Calculated properties

formula; space group; system; theory; work function Φ [eV]
C15 YFe2(100) surface; Fd-3m; outermost layer Y, subsurface 2 Fe; r2SCAN; 2.78
PrPdZn(0001) surface; P-62m; outermost layer Pd2Zn3, subsurface Pr3Pd; r2SCAN; 4.00
HfAu4Zn; C2/m; (001) surface, ending in half a plane of Zn over Au; r2SCAN; 4.22
Pd2AuBi(111) surface; Fm-3m; outermost layer half a plane of Bi, subsurface Pd; r2SCAN; 4.45
ThIrAl(10-10) surface; P-62m; outermost layer Th, subsurface Ir; r2SCAN; 2.87
Hf3TaN(110) surface; Pm-3m; outermost layer 2 Hf, subsurface HfTaN; r2SCAN; 3.25
Mn3RhSe6(0001) surface; R3; outermost layer Mn, subsurface 3 Se and Mn; r2SCAN; 5.71
CoCu3Al4(001) surface; P4/mmm; outermost layer Al, subsurface Cu, Al and Co; r2SCAN; 4.64